Calculated properties

* GaIn4AsSb4 (R-3m), under an applied pressure of 1 GPa: DFT-r2SCAN change in volume -1.594 %
* SnHfS4 (P-4m2), under an applied pressure of 3 GPa: DFT-PBEsol change in volume -3.458 %
* Pb2SeTe (R-3m), under an applied pressure of 1 GPa: DFT-PBEsol change in volume -1.932 %
* TaFeBa2O6 (P4/mmm), under an applied pressure of 12 GPa: DFT-PBEsol change in volume -7.517 %
* MoVTiN3 (P3m1), under an applied pressure of 4 GPa: DFT-PBEsol change in volume -1.159 %
* AlScO3 (R3c), under an applied pressure of 5 GPa: DFT-PBEsol change in volume -2.548 %
* Nb6TaN7 (R-3), under an applied pressure of 6 GPa: DFT-r2SCAN change in volume -1.841 %
* ZnSnO2 (P4mm), under an applied pressure of 1 GPa: PBE+D3(BJ) change in volume -3.490 %
* ZnSn2CaSe4 (P4mm), under an applied pressure of 4 GPa: rev-vdW-DF2 change in volume -9.194 %
* Al4Ni3Co (P4/mmm), under an applied pressure of 1.5 GPa: DFT-PBEsol change in volume -0.826 %
* hexagonal InNi2 (P63/mmc), under an applied pressure of 2 GPa: DFT-PBE change in volume -1.392 %
* CrTiCa2O6 (P4/mmm), under an applied pressure of 12 GPa: DFT-PBE change in volume -5.771 %
* KMgYN2 (P-4m2), at 4 GPa: DFT-PBEsol change in volume -8.530 %
* Zn4Pd3Ag (R-3m), under an applied pressure of 4 GPa: DFT-PBEsol change in volume -2.521 %
* CdSiNSb (P3m1), under an applied pressure of 1 GPa: DFT-r2SCAN change in volume -1.360 %
* SnCdTe2 (P-6m2), at 6 GPa: rev-vdW-DF2 change in volume -26.82 %
* HfAl2PbO6 (P4/mmm), under an applied pressure of 4 GPa: DFT-PBEsol change in volume -1.820 %
* Zn2HgSeTe2 (P3m1), under an applied pressure of 6 GPa: DFT-PBEsol change in volume -9.315 %
* α-quartz SiO2 (P3121), at 5 GPa: DFT-PBE change in volume -10.94 %
* AlInN2 (R3m), under an applied pressure of 6 GPa: DFT-PBEsol change in volume -3.401 %
* Zr3HfO8 (R-3m), under an applied pressure of 7.5 GPa: DFT-PBE change in volume -2.904 %
* VMoS2Se2 (P-6m2), at 3 GPa: PBE+D3(BJ) change in volume -5.058 %
* calcite-type ScBO3, under an applied pressure of 3 GPa: DFT-PBE change in volume -1.833 %
* Ga2CuAuO4 (P-6m2), under an applied pressure of 9 GPa: DFT-PBEsol change in volume -4.789 %